Cu5Ge (space group R32, No. 155) was studied in DFT-PBEsol, where its theoretical density equals 9.10 g/cc, its energy relative to the most stable decomposition products equals -4 meV atom⁻¹ and its density of states at the Fermi level equals 0.30 per eV per atom.

NaTlO2 (space group R-3m) was studied in Meep, on r2SCAN with the gap of HSE06, where its flat-lens zone efficiency η under 365 nm illumination equals 24.8 %.

Within DFT (r2SCAN), antiperovskite Mg3SbN is found to have a ΔE_f of -0.8 eV atom⁻¹.

Within DFT (r2SCAN), Sn3TiO8 (space group Cmmm, No. 65) is found to have a compression modulus of 214 GPa.